DFT results

Calculations on orthorhombic ordered Ga₀.₅Al₀.₅BP₂ [Amm2] (under biaxial strain of -2% in the (001) plane) with DFT (PBEsol) yield a computed band gap of 0.31 eV.
Calculations on tetragonal Al₃NAs₂ [I4̄m2] (under biaxial strain of +3% in the (001) plane) with hybrid DFT (HSE06) yield a computed band gap of 1.43 eV.
Calculations on rhombohedral ordered In₀.₂₅Al₀.₇₅P₀.₅As₀.₅ [R3m] (under biaxial strain of +1% in the (0001) plane) with hybrid DFT (HSE06) yield a computed band gap of 2.06 eV.
With DD-RSH-CAM, we obtain for CaO [P63mc] a computed band gap of 6.28 eV. In the lab, CaO (rock-salt, Fm-3m) shows a band gap of 7.09 eV.
Calculations on SrMgAg5 [I-4m2] (-0.75% uniaxial strain along [001]) with hybrid DFT (HSE06) yield a computed band gap of 0.00 eV.
With hybrid DFT (HSE06), we obtain for monoclinic ordered Ga₀.₅Al₁.₅NP [Pm] a computed band gap of 1.51 eV.
Calculations on hexagonal HgP₂ [P6₃/mmc] with HSE06+D3(BJ) yield a computed band gap of 0.18 eV.
With HSEsol, we obtain for orthorhombic Fe₃Se [Cmcm] a computed band gap of 0.00 eV.
With r2SCAN50, we obtain for tetragonal Li₂HgSiSe₄ [I4̄] a computed band gap of 5.48 eV.
Calculations on rhombohedral WGa₂ [R3̄m] with DFT (r2SCAN) yield a computed band gap of 0.00 eV.
With AM05, we obtain for zinc-blende beryllium monoxide (under biaxial strain of +2% in the (110) plane) a computed band gap of 6.59 eV. In experiments on unstrained BeO (P63mc), the band gap is 10.6 eV.
With DD-RSH-CAM, we obtain for rhombohedral ZnInAsSe [R3m] a computed band gap of 1.12 eV.
With revM06, we obtain for Ga3AlSbAs3 [Pmm2] a computed band gap of 2.42 eV.
With DFT (r2SCAN), we obtain for monoclinic ScZrIr₂ [C2/m] a computed band gap of 0.00 eV.
Calculations on SbNS2Cl6 [Immm] (at 2 GPa) with HSE06+D3 yield a computed band gap of 2.61 eV.
With r2SCANh, we obtain for hexagonal LiPbN [P6₃mc] a computed band gap of 1.84 eV.